Task: estimate the hybrid DFT (HSE06) result for Ti interstitial migration in ordered Hf$_{0.5}$Zr$_{0.5}$O$_2$ [Pc] (an ordered alloy, path: the lowest for long-range travel along one line, charge +2) (remark: depends on the cell's size; a change of spin could lower the barrier; a rival form or path lies close; the supercell may bias an open shell's anisotropy; not checked against measurements).
Answer: dE_m/dε for in-plane biaxial strain, (001) plane (ε > 0 in tension) -100 meV/% and change in migration barrier per unit tensile strain, uniaxial stress along [100] -66 meV/%

Task: estimate the hybrid DFT (HSE06) result for Co migration by the interstitial mechanism in monoclinic HfO2 [P21/c] (path: the lowest for long-range travel within one plane, charge 0) (remark: a rival form or path lies close; the supercell may bias an open shell's anisotropy; not checked against measurements).
Answer: dE_m/dε for in-plane biaxial strain, (001) plane (ε > 0 in tension) -115 meV/% and change in migration barrier per unit tensile strain, uniaxial stress along [100] -39 meV/%

Task: estimate the hybrid DFT (HSE06) result for Ru interstitial migration in disilicon dinitride oxide [Cmc2$_1$] (path: the lowest for long-range travel along one line, charge +1) (remark: a rival form or path lies close; the supercell may bias an open shell's anisotropy; not checked against measurements).
Answer: dE_m/dε for in-plane biaxial strain, (001) plane (ε > 0 in tension) -105 meV/% and change in migration barrier per unit tensile strain, uniaxial stress along [100] 2 meV/%

Task: estimate the DFT (r2SCAN) result for W migration by the interstitial mechanism in wurtzite AlN [P63mc] (path: the lowest for long-range travel within one plane, charge +2) (remark: the supercell may bias an open shell's anisotropy; not checked against measurements).
Answer: dE_m/dε for in-plane biaxial strain, (001) plane (ε > 0 in tension) -98 meV/%, (∂E$_m$/∂ε)_min over orientations, uniaxial stress along [100], tension positive -98 meV/% and upper limit over orientations of the slope of hopping barrier versus tensile strain, uniaxial loading along [100] 61 meV/%

Task: estimate the DFT (r2SCAN) result for Cr interstitial migration in beta-trisilicon tetranitride [P6$_3$/m] (path: the lowest for long-range travel along one line, charge +2) (remark: the supercell may bias an open shell's anisotropy; not checked against measurements).
Answer: dE_m/dε for in-plane biaxial strain, (001) plane (ε > 0 in tension) -33 meV/%, (∂E$_m$/∂ε)_min over orientations, uniaxial stress along [100], tension positive -41 meV/% and upper limit over orientations of the slope of hopping barrier versus tensile strain, uniaxial loading along [100] 32 meV/%

Task: estimate the DFT (r2SCAN) result for W interstitial migration in wurtzite gallium mononitride [P6$_3$mc] (path: the lowest for long-range travel within one plane, charge +2) (remark: a rival form or path lies close; the supercell may bias an open shell's anisotropy; not checked against measurements).
Answer: dE_m/dε for in-plane biaxial strain, (001) plane (ε > 0 in tension) -148 meV/%, (∂E$_m$/∂ε)_min over orientations, uniaxial stress along [100], tension positive -78 meV/% and upper limit over orientations of the slope of hopping barrier versus tensile strain, uniaxial loading along [100] -34 meV/%

Task: estimate the DFT (PBEsol) result for Zr interstitial migration in 4H-carborundum [P6$_3$mc] (path: the lowest for long-range travel within one plane, charge 0) (remark: a change of spin could lower the barrier; the supercell may bias an open shell's anisotropy; not checked against measurements).
Answer: dE_m/dε for in-plane biaxial strain, (001) plane (ε > 0 in tension) -8 meV/%, (∂E$_m$/∂ε)_min over orientations, uniaxial stress along [100], tension positive -11 meV/% and upper limit over orientations of the slope of hopping barrier versus tensile strain, uniaxial loading along [100] 1 meV/%

Q: What does DFT (r2SCAN) give for migration of the $\mathrm{Cu_{Zn}}$–$\mathrm{V_{Zn}}$ pair in wurtzite zinc monoxide (path: the lowest for long-range travel within one plane, charge -2) (remark: a rival form or path lies close; the supercell may bias an open shell's anisotropy; not checked against measurements)?
A: The dE_m/dε for in-plane biaxial strain, (001) plane (ε > 0 in tension) is 86 meV/%, the (∂E$_m$/∂ε)_min over orientations, uniaxial stress along [100], tension positive is -23 meV/% and the upper limit over orientations of the slope of hopping barrier versus tensile strain, uniaxial loading along [100] is 94 meV/%.

Q: What does hybrid DFT (HSE06) give for Fe interstitial migration in β-gallium sesquioxide (path: the lowest for long-range travel along one line, charge +3) (remark: a rival form or path lies close; the supercell may bias an open shell's anisotropy; not checked against measurements)?
A: The dE_m/dε for in-plane biaxial strain, (001) plane (ε > 0 in tension) is -22 meV/% and the change in migration barrier per unit tensile strain, uniaxial stress along [100] is 11 meV/%.